Calculated properties

* SrIr2Ga2 (P4/nmm, no. 129): r²SCAN NN Ir–Ga separation 2.50 angstrom, NN Sr–Ir separation 3.28 angstrom
* BaPt2Cu3 (P6/mmm, no. 191): r²SCAN NN Pt–Cu separation 2.58 angstrom, NN Ba–Pt separation 3.18 angstrom
* Pt2NiSi (Fmmm, no. 69): r²SCAN NN Ni–Si separation 2.31 angstrom, NN Pt–Si separation 2.45 angstrom
* C8H13NO6 (P21, no. 4): r²SCAN+rVV10 NN H–O separation 0.98 angstrom, NN C–H separation 1.09 angstrom, NN O–N separation 1.22 angstrom, NN C–O separation 1.40 angstrom
* CaLaMg2In2 (P-3m1, no. 164): r²SCAN NN Mg–In separation 2.92 angstrom, NN La–In separation 3.43 angstrom, NN Ca–Mg separation 3.48 angstrom
* PdAg4Au3 (C2/m, no. 12): r²SCAN distance between nearest silver atoms 2.85 angstrom, NN Pd–Ag separation 2.85 angstrom, distance between nearest gold atoms 2.86 angstrom, NN Pd–Au separation 2.87 angstrom
* half-Heusler HfPtSn: r²SCAN NN Hf–Pt separation 2.75 angstrom, NN Pt–Sn separation 2.75 angstrom
* C4H8BF4N5 (P-1, no. 2): r²SCAN+rVV10 NN H–N separation 1.01 angstrom, NN C–H separation 1.09 angstrom, NN C–N separation 1.30 angstrom, NN B–F separation 1.39 angstrom